We ran r²SCAN with HSE06 band edges on interstitial Pd in MgAl2O4 spinel (Fd-3m) (remark: a lower state may be missing; such peaks were too low in GaN) and found that its Eem (radiative h⁺ capture, initial charge 0) is 2.65 eV. We ran r²SCAN with HSE06 band edges + a polaron self-interaction correction on a Cu_Al center in ordered In0.25Al0.75P (P-43m) (an ordered alloy) (remark: such peaks were too low in GaN; this method missed its lab check on levels) and found that its emission maximum assuming radiative electron capture by a center of charge -1 is 0.78 eV. When a Be_Mo center in 2H-molybdenum ditelluride (P63/mmc) is calculated with r²SCAN+rVV10 with HSE06 band edges (remark: not converged with the cell's size; a charge may not be stable; such peaks were too low in GaN), the Eem (radiative h⁺ capture, initial charge -1) is 0.50 eV. We ran r²SCAN+rVV10 with HSE06 band edges on a Cr_i center in ordered AlSb0.75As0.25 (P-43m) (an ordered alloy) (remark: a lower state may be missing; a charge may not be stable; such peaks were too low in GaN) and found that its emission maximum assuming radiative electron capture by a center of charge +2 is 1.07 eV. We ran r²SCAN with HSE06 band edges on Ir on B's site in BN (F-43m) (remark: such peaks were too low in GaN) and found that its Eem (radiative h⁺ capture, initial charge 0) is 2.52 eV. We ran r²SCAN+rVV10 with HSE06 band edges on a Pd_Mo center in 2H-molybdenum diselenide (remark: such peaks were too low in GaN) and found that its emission maximum assuming radiative electron capture by a center of charge 0 is 0.61 eV. When a Li_Ga center in ordered Ga0.125Al0.875N (Cm) (an ordered alloy) is calculated with r²SCAN with HSE06 band edges + a polaron self-interaction correction (remark: such peaks were too low in GaN), the emission maximum assuming radiative electron capture by a center of charge -1 is 2.33 eV.